Computed values

Compound	Case	Theory	Remark	Result
Ir(CH₂CHCH₂)(CO)₃* → Ir(CH₂CHCH)(CO)₃* + H* on Ir(111) precovered with 3.1 CH₂CHCH₂/nm²	slab cell with a surface area of 1.61 nm²	harmonic transition-state theory on r2SCAN+rVV10//rev-vdW-DF2	the same calculation in rev-vdW-DF2 missed its lab check on clean surfaces' barriers; the barrier may be far too high, as the path may not begin at the reactant's lowest pose; may be too fast, as any rise to the separated fragments isn't counted	log10 of the reaction probability per collision from the gas (300 °C, if the layer doesn't block it) 0.0
reaction Ti(N(CH3)2)4* → Ti(N(CH3)2)3* + N(CH3)2* on Si-terminated C54-TiSi2(111) precovered with 7.7 CH3 per nm²	slab cell with a surface area of 1.82 nm²	harmonic transition-state theory on rev-vdW-DF2	this method missed its lab check on clean surfaces' barriers; the barrier may be too high, as the path starts above the reactants' lowest state; the surface itself rearranges; the layer rearranges into a higher form than its reference, and a lower one may exist; may be too fast, as any rise to the separated fragments isn't counted	log10 of the reaction probability per collision from the gas (300 °C, if the layer doesn't block it) -24.9
decomposition of surface-bound CO₂ to surface-bound CO and O on Si-terminated Mo₃Si(110) bearing a CO precoverage of 3.0 per nm²	slab cell with a surface area of 1.35 nm²	harmonic transition-state theory on rev-vdW-DF2	this method missed its lab check on clean surfaces' barriers; any barrier to entering the layer is left out	log10 of the reaction probability per collision from the gas (300 °C, if the layer doesn't block it) -2.2
reaction Ru(CH2CHCH2)2(cod)* → Ru(CH2CHCH2)2* + cod* on Ru(0001) precovered with 10.1 H per nm²	1.59 nm² cell, cod: 1,5-cyclooctadiene	harmonic transition-state theory on RPBE//rev-vdW-DF2	the search may have missed a lower arrangement of the layer; DFT didn't follow the whole path; may be too fast, as any rise to the separated fragments isn't counted	log10 of the reaction probability per collision from the gas (300 °C, if the layer doesn't block it) -24.9
elementary step CH₃OH* → CH₂OH* + H* on Rh(111) precovered with 1.9 cyclopentadienyl groups per nm²	slab cell with a surface area of 1.57 nm²	harmonic transition-state theory on rev-vdW-DF2	this method missed its lab check on clean surfaces' barriers; any barrier to entering the layer is left out	log10 of the reaction probability per collision from the gas (300 °C, if the layer doesn't block it) -3.5
reaction Ru(chd)(CO)3* → Ru(chd)(CO)2* + CO* on Al-terminated RuAl(100) precovered with 1.9 CH3CH(CH2)CH3 per nm²	1.61 nm² cell, chd: 1,3-cyclohexadiene	harmonic transition-state theory on rev-vdW-DF2	this method missed its lab check on clean surfaces' barriers; any barrier to entering the layer is left out; DFT didn't follow the whole path; may be too fast, as any rise to the separated fragments isn't counted	log10 of the reaction probability per collision from the gas (300 °C, if the layer doesn't block it) 0.0
MoI₄(ads) → MoI₃(ads) + I(ads) on MoSi₂(112) (tetragonal, Si termination, Mo precoverage 19.4 nm⁻²)	slab cell with a surface area of 1.24 nm²	harmonic transition-state theory on r2SCAN+rVV10//rev-vdW-DF2	the same calculation in rev-vdW-DF2 missed its lab check on clean surfaces' barriers; the barrier may be too high, as the path starts above the reactants' lowest state; the surface itself rearranges; the layer rearranges into a lower form than its reference; only an estimate, as no saddle converged; may be too fast, as any rise to the separated fragments isn't counted; further bonds break past the saddle	log10 of the reaction probability per collision from the gas (300 °C) 0.0
Mo(C₆H₆)₂(a) → Mo(C₆H₆)(a) + C₆H₆(a) on the molybdenum (321) surface	-	harmonic transition-state theory on optB88-vdW//rev-vdW-DF2	the same calculation in rev-vdW-DF2 missed its lab check on barriers; close to its periodic image, so may depend on the cell's size; the barrier may be too low, as DFT didn't follow the whole path; DFT didn't follow the whole path; an earlier saddle may be higher	log10 of the reaction probability per collision from the gas (300 °C) 0.0
Ta(CH₃)₃Cl₂* → Ta(CH₃)₃Cl* + Cl* elementary reaction on Si-terminated TaSi₂ ((101̄2) facet) with an Cl precoverage of 7.9 per nm²	slab cell with a surface area of 1.53 nm²	harmonic transition-state theory on rev-vdW-DF2	this method missed its lab check on clean surfaces' barriers; the layer has a lower arrangement that the search missed; the surface itself rearranges; counts from the reactant's rearranged layer; the top may be too high, as its layer is in a higher form than the reactant's; may include a further rebuilding of the surface; no saddle was found on the path; may be too fast, as any rise to the separated fragments isn't counted	log10 of the reaction probability per collision from the gas (300 °C, if the layer doesn't block it) -9.6
reaction SiH₃Cl* → SiH₃* + Cl* on Si-terminated tetragonal WSi₂(112) precovered with 9.6 CO per nm²	slab cell with a surface area of 1.24 nm²	harmonic transition-state theory on rev-vdW-DF2	this method missed its lab check on clean surfaces' barriers; the layer has a lower arrangement that the search missed; the surface itself rearranges; counts from the reactant's rearranged layer; the top may be too high, as its layer is in a higher form than the reactant's; the search may have missed a lower arrangement of the layer; may include a further rebuilding of the surface; the layer is metastable	log10 of the reaction probability per collision from the gas (300 °C, if the layer doesn't block it) -13.4
reaction Al(hfac)Cl2* → AlCl2* + hfac* on Al/Cu-terminated θ-CuAl2(101)	hfac: hexafluoroacetylacetonate	harmonic transition-state theory on r2SCAN+rVV10//rev-vdW-DF2	the same calculation in rev-vdW-DF2 missed its lab check on barriers; DFT didn't follow the whole path	log10 of the reaction probability per collision from the gas (300 °C) 0.0
surface reaction AlI₃* → AlI₂* + I* over NiAl(110) (Al/Ni termination) at an iPr-amd coverage of 1.2 per nm²	1.64 nm² cell, iPr-amd: N,N'-diisopropylacetamidinate	harmonic transition-state theory on RPBE//rev-vdW-DF2	no saddle was found on the path; may be too fast, as any rise to the separated fragments isn't counted	log10 of the reaction probability per collision from the gas (300 °C, if the layer doesn't block it) -9.3